Q: What does r2SCAN+rVV10 give for Cu3SnO5 [P1]?
A: The atomic volume is 10.8 Å³ per atom.

Q: What does r2SCAN+U give for MoPO4 [P-1]?
A: The mass density is 4.59 g/cm3.

Q: What does hybrid DFT (HSE06) give for MgB2C2 [Cmce]?
A: The computed Eg (direct) is 2.02 eV.

Q: What does DFT (r2SCAN) give for AlOsO4 [C2/m]?
A: The net magnetic moment μ is 0.00 μB/atom.

Q: What does r2SCAN+U give for TiVO4 [C2/m]?
A: The atomic volume is 10.2 Å³ per atom.

Q: What does DFT (r2SCAN) give for Co4Ni [P2_13]?
A: The K0 is 211 GPa.

Task: estimate the DFT (r2SCAN) result for ZnNbF6 [P2_1/c].
Answer: formation enthalpy -2.95 eV/atom

Q: What does DFT (r2SCAN) give for Mn3MoN4 [Pmn2_1]?
A: The atomic volume is 12.5 Å³ per atom.

Q: What does DFT (r2SCAN) give for BeCN2 [P6_3cm]?
A: The net magnetic moment μ is 0.00 μB/atom.

Task: estimate the DFT (r2SCAN) result for KTiTe2 [P-3m1].
Answer: computed Eg (direct) 0.46 eV

Q: What does DFT (r2SCAN) give for the (110) surface of NaSbO3 [I41]?
A: The surface energy per unit area is 0.52 J m⁻².

Q: What does r2SCAN+rVV10 give for Al2TeS5 [C2/m]?
A: The formation enthalpy is -0.76 eV/atom.

Task: estimate the r2SCAN+U result for CoIrO3 [Pmn2_1].
Answer: mass density 8.99 g/cm3, energy relative to the most stable decomposition products 35 meV per atom and DOS at the Fermi level 0.33 per eV per atom

Q: What does r2SCAN+rVV10 give for a HgReCl6(001) slab [C2]?
A: The surface energy per unit area is 0.10 J m⁻².

Q: What does DFT (r2SCAN) give for InTi3S6 [P-31m]?
A: The formation enthalpy is -1.38 eV/atom.

Task: estimate the DFT (r2SCAN) result for YNbF6 [Cmmm].
Answer: formation enthalpy -3.70 eV/atom